First-principles data

Task: estimate the r2SCAN result for Zn2CuCdSe4 (I-42m, #121).
Answer: atomic volume 23 Å³ per atom

Q: What does r2SCAN give for ordered Cu2Sn0.5Ge0.5Te3 (Cm, #8) (+1% [010] uniaxial strain, lateral dimensions fixed)?
A: The average nearest-neighbor distance is 2.593 Å, the shortest bond length from Sn to its first coordination sphere is 2.776 Å and the maximum distance from Sn to its first-shell neighbors is 2.866 Å.

Task: estimate the r2SCAN result for sodium yttrium oxide (I4_1/amd, #141).
Answer: formation enthalpy -3.1 eV atom⁻¹

Q: What does PBEsol give for delafossite copper gallium oxide (uniaxial [11-20] strain of +1.5%)?
A: The strain energy is 1.370 meV per atom and the tension-positive uniaxial stress is 2.863 GPa.

Q: What does r2SCAN+D3(BJ) give for SnZr2SSe5 (Cm, #8) ((001) biaxial strain, ε = -0.8%)?
A: The strain energy is 1.393 meV per atom and the mean in-plane stress (negative in compression) is -1.048 GPa.

Q: What does PBEsol give for Ti2CoS4 (C2/m, #12) (at 6 GPa)?
A: The atomic volume is 14 Å³ per atom.

Q: What does LDA give for MnFeGe2 (P4/mmm) (on the lattice of MnFeSi2)?
A: The net spin moment is 0.1 μ_B/atom.

Q: What does WC give for GaBa3O (Pm-3m, #221)?
A: The lowest ω_opt(Γ) (< 0 if imaginary) is 20.29 cm-1.

Q: What does r2SCAN+SOC give for Ta2FeKO6 (Fm-3m, #225) (remark: not the ground state; doubtful)?
A: The density of states within about 0.2 eV of the Fermi energy is 0.517 states/eV per atom.

Task: estimate the optB88-vdW result for Ni4Pt4MnFe (P4mm, #99) (remark: not the ground state).
Answer: density of states within about 0.2 eV of the Fermi energy 1.284 states/eV per atom, electron spin polarization in an energy window around EF -33.31 % and largest local magnetic moment (spin contribution) 3.600 Bohr magnetons

Task: estimate the LDA result for Ge2S3H2 (R-3, #148) ((0001) biaxial strain, ε = -0.75%).
Answer: calculated Eg (direct) 2.455 eV

Task: estimate the HSE06 result for Sn2PdNiS6 (Cm, #8).
Answer: calculated Eg (direct) 2.422 eV

Task: estimate the PBEsol result for BiIn3Cu4 (C2/m, #12).
Answer: density of states within about 0.4 eV of the Fermi energy 0.380 states/eV per atom and maximum zone-centre vibrational frequency of the computational cell 232.6 cm-1

Q: What does MACE-MPA-0 (machine-learned potential) give for Sn5Ge10Pb (P3m1)?
A: The Voigt–Reuss–Hill shear modulus is 21.31 GPa, the VRH-averaged elastic modulus E is 56.21 GPa, the stiffness matrix element C11 is 78.90 GPa, the stiffness matrix element C12 is 39.15 GPa, the stiffness matrix element C13 is 32.60 GPa and the stiffness matrix element C33 is 99.43 GPa.

Task: estimate the HSE06 result for CdZnTe2 (P-4m2) (+1% uniaxial strain along [110]).
Answer: unit-cell parameter a 4.492 Å, lattice constant c 6.366 Å, density 5.599 g cm⁻³, average nearest-neighbor distance 2.719 Å, shortest bond length from Cd to its first coordination sphere 2.825 Å and maximum distance from Cd to its first-shell neighbors 2.825 Å

Q: What does TASK give for Zr3O (P6322) (+1% biaxial strain in the (0001) plane, other dimensions held)?
A: The density of states within about 0.2 eV of the Fermi energy is 0.554 states/eV per atom.

Q: What does r2SCAN give for SrCd2As2 (P-3m1) (+0.8% uniaxial strain along [0001]) (remark: without LO-TO splitting)?
A: The maximum zone-center phonon frequency (no LO-TO splitting) is 166 cm-1.

Q: What does optB88-vdW give for RhRb3O4 (I4/mmm, #139) (remark: doubtful: it includes the strain energy of another functional's geometry)?
A: The formation enthalpy is -1.4 eV atom⁻¹.

Q: What does PBEsol give for Sn4CuAg4Au (Pm, #6) ((100) biaxial strain, ε = -0.5%)?
A: The calculated VBM–CBM gap is 0.0 eV.

Q: What does AM05 give for Ir2Si (Fm-3m, #225)?
A: The density of states within about 0.2 eV of the Fermi energy is 0.841 states/eV per atom and the mean Fermi speed is 6.418 10⁵ m/s.

Task: estimate the PBEsol+DMFT result for CoFeCu8 (Cmmm, #65).
Answer: maximum long-time d-shell magnetic moment in the paramagnetic phase 2.443 Bohr magnetons and largest instantaneous d-shell moment m_inst 2.663 Bohr magnetons

Task: estimate the HSE06+D3 result for C5H5FIN (P2_1/m, #11).
Answer: calculated Eg (direct) 3.064 eV

Q: What does LDA give for ReFeGe (P63/mmc)?
A: The density of states within about 0.2 eV of the Fermi energy is 1.345 states/eV per atom, the electron spin polarization in an energy window around EF is -7.90 % and the largest local magnetic moment (spin contribution) is 1.432 Bohr magnetons.

Q: What does PET-OMAD-S (machine-learned potential) give for Al4Ga2N3As3 (P3m1, #156) (uniaxial [1-100] strain of +1.6%)?
A: The strain energy is 1.001 meV per atom and the tension-positive uniaxial stress is 1.271 GPa.

Task: estimate the r2SCAN result for SnCdPb2Te4 (Imma, #74) (ordered, space group Imma, 46% unlike pairs).
Answer: calculated VBM–CBM gap 0.0 eV

Q: What does r2SCAN give for AlPtV (P6_3/mmc, #194) (FM) (remark: doubtful)?
A: The largest local magnetic moment (spin contribution) is 1.979 Bohr magnetons.

Task: estimate the PBEsol result for Ir4ErMg (F-43m, #216).
Answer: formation enthalpy -0.5 eV atom⁻¹

Q: What does revTPSS give for Ga4AuPdTi2 (Amm2, #38) (remark: doubtful: it includes the strain energy of another functional's geometry)?
A: The formation enthalpy is -0.4 eV atom⁻¹.

Q: What does MACE-MPA-0 (machine-learned potential) give for NaCl (R3m) (on the lattice of AgCl)?
A: The stiffness matrix element C11 is 29.08 GPa, the stiffness matrix element C12 is 26.98 GPa, the stiffness matrix element C13 is 24.33 GPa, the stiffness matrix element C33 is 28.12 GPa and the stiffness matrix element C44 is 1.88 GPa.

Q: What does r2SCAN give for CrCs3O8 (I-42m, #121)?
A: The atomic volume is 18 Å³ per atom.

Q: What does HISS+SOC give for Al2B2P3As (P3m1, #156)?
A: The calculated Eg (direct) is 1.356 eV.

Q: What does MACE-MPA-0 (machine-learned potential) give for In5AuY3 (P-62m, #189)?
A: The formation enthalpy is -0.5 eV atom⁻¹.